Calculated properties

iridium platinum nickel silicide (IrPt3Ni4Si8) (space group Pm), +1.6% uniaxial strain along [100], other dimensions held by DFT (PBEsol) → density of electronic states g(E) within roughly 0.4 eV on either side of the Fermi level 0.279 states/eV per atom, E_strain 3.455 meV atom⁻¹, stress along the uniaxial loading direction (positive for tension) 5.107 GPa